At the CCSD(T)//ωB97X-D3(BJ) level, gaseous PMe2 (name: dimethylphosphorus) (remark: not checked against measurements) shows an IP_vert of 8.14 eV, an IP_ad of 7.95 eV, a vertical electron affinity EA_v of 0.53 eV, an EA_adiab of 0.63 eV and a first VDE of the corresponding monoanion of 0.64 eV.